DFT results

a-InGaO (In:Ga = 2:1), In atom (bonded to 6 O; 3.78 Å from the defect) at interstitial H (charge -1; as H on metal; nearest metals In at 1.8 Å, In at 1.9 Å, In at 2.9 Å, In at 3.0 Å and Ga at 3.7 Å); LAK on r²SCAN geometries (remark: such values missed their lab check, which had only other elements; a learned potential made the glass; usually not the lowest form at this charge); ¹¹⁵In NQCC (C_Q): -147 MHz
a-InZnO (In:Zn = 5:1), In atom (bonded to 6 O; to 5 O without the defect; 2.92 Å from the defect) at interstitial H (charge -1; as a hydroxyl; nearest metals In at 2.6 Å, In at 2.6 Å, In at 2.7 Å, Zn at 2.9 Å and In at 2.9 Å); DFT-r2SCAN (remark: such values missed their lab check, which had only other elements; a learned potential made the glass; it may ionize in a larger cell; metals trap two of the electrons, and in HSE06 such forms are almost never as stable as charge +1; includes a lasting rearrangement of the glass); ¹¹⁵In NQCC (C_Q): -298 MHz; electric-field-gradient (EFG) asymmetry η: 0.50
amorphous In-Ga-Zn oxide (In:Ga:Zn = 10:1:1), In atom (bonded to 5 O; 3.89 Å from the defect) at interstitial H (charge -1; as a hydroxyl; nearest metals In at 2.4 Å, In at 2.5 Å, In at 2.7 Å, In at 2.9 Å and Ga at 3.2 Å); LAK on r²SCAN geometries (remark: such values missed their lab check, which had only other elements; a learned potential made the glass; it may ionize in a larger cell; metals trap two of the electrons, and in HSE06 such forms are almost never as stable as charge +1; includes a lasting rearrangement of the glass); ¹¹⁵In NQCC (C_Q): 335 MHz
a-InZnO (In:Zn = 1:5), In atom (bonded to 6 O at 2.15 to 2.30 Å), non-defective cell, melt-quench realization 6; HSE06 on r²SCAN geometries (remark: such values missed their lab check, which had only other elements; a learned potential made the glass); ¹¹⁵In NQCC (C_Q): 147 MHz
a-In2O3, In atom (bonded to 5 O; 3.91 Å from the defect) at interstitial H (charge -1; as H on metal; nearest metals In at 1.9 Å, In at 2.7 Å, In at 2.9 Å, In at 3.1 Å and In at 3.2 Å); HSE06 on r²SCAN geometries (remark: such values missed their lab check, which had only other elements; a learned potential made the glass; usually not the lowest form at this charge); ¹¹⁵In NQCC (C_Q): 279 MHz
a-InZnO (In:Zn = 2:1), In atom (with a share of the trapped electrons; neighbours O at 2.07, 2.16, 2.23 and 2.24 Å; nearest metal In at 2.91 Å; 1.88 Å from the defect) at an O vacancy with one H 2.5 Å away (charge -1; as H on metal; the missing O was bonded to 4 In; the metals nearest to the vacant site are In at 1.6 Å, In at 1.9 Å, In at 2.4 Å, In at 2.6 Å and Zn at 3.6 Å); DFT-r2SCAN (remark: such values missed their lab check, which had only other elements; a learned potential made the glass; it may ionize in a larger cell; metals trap two of the electrons, and in HSE06 such forms are almost never as stable as charge +1); ¹¹⁵In NQCC (C_Q): 191 MHz; electric-field-gradient (EFG) asymmetry η: 0.77
a-InGaO (In:Ga = 1:1), In atom (bonded to 5 O; 3.73 Å from the defect) at an O vacancy holding two H (charge 0; as two H on metals; the missing O was bonded to 2 In and 1 Ga; nearest metals Ga at 1.7 Å, In at 2.2 Å, In at 2.2 Å, In at 3.6 Å and Ga at 3.7 Å); DFT-r2SCAN (remark: such values missed their lab check, which had only other elements; a learned potential made the glass; the sign means little, as η is near 1); ¹¹⁵In NQCC (C_Q): 227 MHz; electric-field-gradient (EFG) asymmetry η: 0.92
amorphous In-Zn oxide (In:Zn = 1:2), In atom (bonded to 6 O; 3.40 Å from the defect) at an O vacancy holding one H (charge -1; as H on metal; the missing O was bonded to 4 Zn; nearest metals Zn at 1.6 Å, Zn at 1.6 Å, Zn at 1.8 Å, Zn at 2.1 Å and Zn at 3.3 Å); LAK on r²SCAN geometries (remark: such values missed their lab check, which had only other elements; a learned potential made the glass; it may ionize in a larger cell; metals trap two of the electrons, and in HSE06 such forms are almost never as stable as charge +1); ¹¹⁵In NQCC (C_Q): -61 MHz
amorphous In-Ga-Zn-O (In:Ga:Zn = 3:2:1), In atom (bonded to 6 O at 2.11 to 2.29 Å), non-defective cell, melt-quench realization 3; HSE06 on r²SCAN geometries (remark: such values missed their lab check, which had only other elements; a learned potential made the glass; the sign means little, as η is near 1); ¹¹⁵In NQCC (C_Q): 142 MHz
amorphous In-Ga-Zn oxide (In:Ga:Zn = 3:1:1), In atom (bonded to 6 O; 3.11 Å from the defect) at interstitial H (charge -1; as a hydroxyl; nearest metals Ga at 2.4 Å, In at 2.5 Å, In at 2.6 Å, Ga at 2.9 Å and In at 3.1 Å); LAK on r²SCAN geometries (remark: such values missed their lab check, which had only other elements; a learned potential made the glass; it may ionize in a larger cell; metals trap two of the electrons, and in HSE06 such forms are almost never as stable as charge +1; includes a lasting rearrangement of the glass); ¹¹⁵In NQCC (C_Q): 109 MHz
amorphous In-Ga-Zn-O (In:Ga:Zn = 2:3:1), In atom (bonded to 5 O; 3.17 Å from the defect) at interstitial H (charge +1; as a hydroxyl; nearest metals Ga at 2.5 Å, In at 2.7 Å, In at 2.9 Å, Zn at 3.1 Å and Ga at 3.1 Å); LAK on r²SCAN geometries (remark: such values missed their lab check, which had only other elements; a learned potential made the glass); ¹¹⁵In NQCC (C_Q): 184 MHz
a-InGaO (In:Ga = 1:2), In atom (bonded to 6 O at 2.10 to 2.36 Å), non-defective cell, melt-quench realization 6; DFT-r2SCAN (remark: such values missed their lab check, which had only other elements; a learned potential made the glass); ¹¹⁵In NQCC (C_Q): 271 MHz; electric-field-gradient (EFG) asymmetry η: 0.84
a-InGaO (In:Ga = 3:1), In atom (bonded to 6 O; to 5 O without the defect; 2.80 Å from the defect) at interstitial H (charge -1; as a hydroxyl; nearest metals Ga at 2.3 Å, In at 2.7 Å, In at 2.8 Å, In at 2.9 Å and In at 3.1 Å); HSE06 on r²SCAN geometries (remark: such values missed their lab check, which had only other elements; a learned potential made the glass; metals trap two of the electrons, and in HSE06 such forms are almost never as stable as charge +1; includes a lasting rearrangement of the glass); ¹¹⁵In NQCC (C_Q): 156 MHz